Calculated properties

The band of the symmetric C-H stretch of CH2 bonded to C and N (the higher in wavenumber of 2 such; one mode per cell) at the reacting site before the step (O)2Hf(NEtMe)2* + H2O → (O)2Hf(NEtMe)(OH)* + HNEtMe (earlier: Hf(NEtMe)4 binds at O-H and loses NEtMe as HNEtMe, then the grafted group loses NEtMe as HNEtMe to another O-H) on amorphous SiO$_2$ slab bearing 4.1 OH per square nanometer of surface (supercell cross-section 1.5 nm²) was studied in r2SCAN+rVV10 (remark: not checked against measurements; one small patch, and a learned potential made the glass), where its IR intensity per cell with the field normal to the surface equals 7.2 km/mol.

Within rev-vdW-DF2, the band of the wag of NH2 bonded to Al and Hf (mixed with the bend of NH bonded to three Al; one mode per cell) at the reacting site after the step N-H* + N-Hf(NH2)3* → (N)2Hf(NH2)2* + NH3 (earlier: HfCl4 binds at N-H and loses Cl as HCl, then NH3 replaces the grafted group's Cl with NH2, releasing HCl (three times)) on AlN(10-10), with one NH2 on each top Al and one H on each top N (0.9 nm² cell) (remark: not checked against measurements; the product may have lower forms) is found to have an IR intensity per cell with the field normal to the surface of 0.1 km/mol.

The band of the Hf-Cl stretch of Cl bonded to Hf (mixed with the Hf-O stretch of OH bonded to two Hf; one mode per cell) at the reacting site before the step O-H* + (O)2HfCl2* → (O)3HfCl* + HCl (earlier: HfCl4 binds at O-H and loses Cl as HCl, then the grafted group loses Cl as HCl to another O-H; one surface proton had also moved) on hydroxylated (001)-oriented monoclinic HfO$_2$ surface with 7.6 × 10¹⁴ bridging OH/cm² (supercell cross-section 1.1 nm²) was studied in r2SCAN+rVV10 (remark: not checked against measurements; less sure, as it couples to atoms that were held), where its IR intensity per cell with the field normal to the surface equals 14 km/mol.

The band of the bend of OH bonded to Ga and Mo (mixed with the Mo-Cl stretch of Cl bonded to Mo; the lower in wavenumber of 2 such; one mode per cell) at the reacting site after the step O-H* + MoO2Cl2 → O-MoO2Cl* + HCl on amorphous InGaZnO$_4$ slab bearing 6.9 OH per square nanometer of surface (supercell cross-section 1.2 nm²) was studied in DFT (PBEsol) (remark: not checked against measurements; one small patch, and a learned potential made the glass; the product may have lower forms; less sure, as it couples to atoms that were held), where its IR intensity per cell with the field normal to the surface equals 2.9 km/mol.

The band of the Si-N stretch of NH bonded to Ga and Si (mixed with the skeletal bend at Si bonded to three C and N; one mode per cell) at the reacting site after the step N-H* + SiMe3(NMe2) → N-SiMe3* + HNMe2 on GaN(10-10), with one NH2 on each top Ga and one H on each top N (1.0 nm² cell) was studied in r2SCAN+rVV10 (remark: not checked against measurements; the product may have lower forms), where its IR intensity per cell with the field normal to the surface equals 110 km/mol.

The band of the rock of NH2 bonded to two Ir (2 modes per cell) at the reacting site after the step N2H4 → NH2* + NH2* (N2H4 dissociates at its N-N bond) on bare Ir(111) (1.0 nm² cell) was studied in r2SCAN+rVV10 (remark: not checked against measurements; the product may have lower forms), where its IR intensity per cell with the field normal to the surface equals 0.0 km/mol.

The band of the skeletal bend at Co bonded to six C and three Ru (mixed with the skeletal bend at Ru bonded to C, O and 9 Ru; one mode per cell) at the reacting site after the step CoCp(CO)2 → Co(C5H5)(CO)* + CO* on uncovered (0001) face of ruthenium (supercell cross-section 1.0 nm²) was studied in r2SCAN+rVV10 (remark: not checked against measurements; the product may have lower forms), where its IR intensity per cell with the field normal to the surface equals 6.1 km/mol.

Within DFT (PBEsol), the band of the antisymmetric C-H stretch of CH3 bonded to Ga (2 modes per cell) at the reacting site after the step GaMe3 → GaMe2* + Me* on uncovered (110) face of molybdenum (supercell cross-section 1.1 nm²) (remark: not checked against measurements; the product may have lower forms) is found to have an IR intensity per cell with the field normal to the surface of 0.1 km/mol.

Within DFT (PBEsol), the band of the rock of CH3 bonded to N (the 2nd highest in wavenumber of 3 such; one mode per cell) at the reacting site after the step N-Hf(NH2)(NMe2)2* + NH3 → N-Hf(NH2)2(NMe2)* + HNMe2 (earlier: Hf(NMe2)4 binds at N-H and loses NMe2 as HNMe2, then NH3 replaces the grafted group's NMe2 with NH2, releasing HNMe2) on β-Si$_3$N$_4$(0001) with 6.0 NH$_2$/nm² and 6.0 NH/nm² (supercell cross-section 1.5 nm²) (remark: not checked against measurements; another conformer than in r2SCAN+rVV10; the product may have lower forms) is found to have an IR intensity per cell with the field normal to the surface of 2.3 km/mol.

Within rev-vdW-DF2, the band of the bend of OH bonded to Si (the higher in wavenumber of 2 such; one mode per cell) at the reacting site before the step O-H* + O-MoO2Cl* → (O)2MoO2* + HCl (earlier: MoO2Cl2 binds at O-H and loses Cl as HCl) on Si(100)-(2×1) surface made up of H–Si–Si–OH dimers with all OH groups on one side of the row (supercell cross-section 1.2 nm²) (remark: not checked against measurements) is found to have an IR intensity per cell with the field normal to the surface of 0.0 km/mol.

The band of the rock of CH3 bonded to Si (4 modes per cell) at the reacting site after the step O-H* + SiMe2(NMe2)2 → O-SiMe2(NMe2)* + HNMe2 on hydroxylated α-Al2O3(0001), with 15.3 bridging OH per nm² (1.4 nm² cell) was studied in r2SCAN+rVV10 (remark: not checked against measurements; the product may have lower forms), where its IR intensity per cell with the field normal to the surface equals 12 km/mol.

The band of the antisymmetric B-H stretch of BH2 bonded to two Ge (one mode per cell) at the reacting site after the step BH3(g) → BH2* + H* (at the two atoms of one dimer (bare Ge and bare Ge)) on Ge(001)-2×1 surface without adsorbates (supercell cross-section 2.6 nm²) was studied in DFT (PBEsol) (remark: not checked against measurements; other bonds also changed, which the equation doesn't show; the product may have lower forms; rough, from few k-points), where its IR intensity per cell summed over both in-plane directions equals 21 km/mol.

The band of the bend of OH bonded to two Zr (the highest in wavenumber of 4 such; 4 modes per cell) on hydroxylated (001)-oriented monoclinic ZrO$_2$ surface with 7.5 × 10¹⁴ bridging OH/cm² (supercell cross-section 1.1 nm²) was studied in rev-vdW-DF2 (remark: not checked against measurements), where its IR intensity per cell with the field normal to the surface equals 6.8 km/mol.

Within DFT (PBEsol), the band of the Ge-H stretch of GeH bonded to Ge and two Si (one mode per cell) at the reacting site after the step O-H* + SiMe3(NMe2) → O-SiMe3* + HNMe2 on Si$_{0.5}$Ge$_{0.5}$(100), dimers OH-terminated on Si and H-terminated on Ge, alternating sides along the row (supercell cross-section 1.2 nm²) (remark: not checked against measurements; one random arrangement of the alloy; the product may have lower forms; rough, from few k-points) is found to have an IR intensity per cell summed over both in-plane directions of 67 km/mol.

The band of the Al-O stretch of O bonded to Al and Mo (mixed with the antisymmetric Al-O stretch of O bonded to three Al; one mode per cell) at the reacting site after the step MoO2Cl2 → MoOCl2* + O* on uncovered (111) face of aluminum (supercell cross-section 1.1 nm²) was studied in r2SCAN+rVV10 (remark: not checked against measurements; the product may have lower forms), where its IR intensity per cell with the field normal to the surface equals 0.0 km/mol.

Within rev-vdW-DF2, the band of the C-H stretch of CH2 bonded to C and two Rh (mixed with the C-H stretch of CH3 bonded to C; the higher in wavenumber of 2 such; one mode per cell) at the reacting site before the step Et* + H* → C2H6 (earlier: C2H6 dissociates at a bond to H) on uncovered (111) face of rhodium (supercell cross-section 1.0 nm²) (remark: not checked against measurements) is found to have an IR intensity per cell with the field normal to the surface of 1.2 km/mol.